Calculated properties

When an Au dopant on a Bi site in alpha-Bi2Te3 is calculated with r2SCAN+rVV10 (remark: this charge state isn't settled), the distance from the Au atom to its nearest neighbour, Te (charge +2) is 2.71 Å, the displacement of the Au atom from the lattice site (charge +2) is 0.34 Å, the distance from the Au atom to its nearest neighbour, Te (charge 0) is 2.73 Å, the displacement of the Au atom from the lattice site (charge 0) is 0.25 Å, the distance from the Au atom to its nearest neighbour, Te (charge -2) is 2.65 Å and the displacement of the Au atom from the lattice site (charge -2) is 1.32 Å.